First-principles data

compound  case  method  remark  result
anatase-type TiO$_2$ with Ti-site co-doping by 1 Sc and 1 Ta per 8 formula units  most stable configuration found, cell and ions fully relaxed, P$\bar{4}$2m symmetry  r2SCAN+rVV10  not checked against measurements  average distance from Ti to its bonded neighbors 1.953 Å; Ti effective coordination number 6; average distance from Sc to its bonded neighbors 2.052 Å; Sc effective coordination number 5.8; average distance from Ta to its bonded neighbors 1.963 Å; Ta effective coordination number 5.8
anatase cell of 8 TiO$_2$ units with lanthanum replacing 1 of the titanium atoms and 1 H in the interstices  most favorable arrangement found, P1 symmetry, no external stress  r2SCAN+rVV10  not checked against measurements  average distance from Ti to its bonded neighbors 1.940 Å; Ti effective coordination number 5.7; average distance from La to its bonded neighbors 2.354 Å; La effective coordination number 5.7; average distance from H to its bonded neighbors 0.977 Å; H effective coordination number 1